Simulation summary

## TiNbN2 (I41/amd), neutral vacant N site (Va_N), simulation box of 32 atoms
r2SCAN meta-GGA results
density of states within about 0.4 eV of the Fermi level: 0.453 states/eV per atom

## Sn5S3Se7 (Cm), sheet, 1 layer
PBE+D3(BJ) results
cleavage energy: 0.35 J/m2

## β-NiMn
DFT (PBEsol) results
density of states within about 0.4 eV of the Fermi level: 0.787 states/eV per atom
spin polarisation near the Fermi level: -40.41 %
largest spin moment on one atom: 3.428 μB

## HfZr2N3 (P-3m1)
DFT (PBEsol) results
volume: 11.6 Å³/atom

## Cd2HgS2Se (P3m1), Bi substitutional on Se (Bi_Se), 1 out of 4
HSE06 hybrid DFT results
remark: doubtful: the moment doesn't fit the electron count, so bands are partly filled on this k-mesh
calculated gap between filled and empty levels: 0.000 eV
net spin moment of the cell: 1.467 μB
largest spin moment on one atom: 0.573 μB

## Co2NiSi6(1 0 0) slab (I4/mmm), d_slab = 3.8 Å
DFT (PBEsol) results
remark: doubtful: the cell's symmetry or starting geometry may have kept it from a lower structure
surface energy: 1.80 J/m2

## Zr2CN (P4/mmm)
r2SCAN meta-GGA results
calculated band gap: 0.00 eV

## B2 TiCo(1 1 0) slab (Pm-3m), d_slab = 8.4 Å
vdW-DF results
remark: doubtful: it includes the strain energy of another functional's geometry
surface energy: 1.83 J/m2

## thortveitite-type cadmium pyrovanadate(1 1 0) slab, d_slab = 16.6 Å
vdW-DF results
ionization energy: 7.17 eV

## NiAs-type PtSn (P63/mmc), Ag substitutional on Pt (Ag_Pt), x_Ag = 6.25%
TPSS results
density of states within about 0.4 eV of the Fermi level: 0.389 states/eV per atom

## Sr2HfZrO6 (I4/m), (100) surface, 11.6 Å film
DFT (PBE) results
calculated smallest direct gap: 3.868 eV

## magnesium titanate, nanosheet
DFT (PBE) results
calculated band gap: 3.56 eV

## lithium zinc phosphide, slab model of the (110) surface, roughly 14 Å in thickness, outermost Li sites occupied by In
HSE06@PBE results
calculated band gap: 1.38 eV

## Hf2Se3Te (P3m1), As substitutional on Se (As_Se) (site 3 of 3), 1 out of 12
DFT-LDA results
remark: doubtful: it includes the strain energy of another functional's geometry
substitution energy: 1.76 eV

## bcc chromium(1 1 1) slab, d_slab = 4.9 Å
DFT (PBEsol) results
work function: 4.20 eV
measured: Cr (Im-3m): work function 4.5 eV (in vacuum)

## CdZnO2 (P-4m2)
DFT (PBEsol) results
remark: doubtful
shear modulus (Hill average): 24.72 GPa
Young's modulus (Hill average): 69.52 GPa
elastic constant C11: 169.5 GPa
elastic constant C12: 78.60 GPa
elastic constant C13: 116.7 GPa
elastic constant C33: 149.7 GPa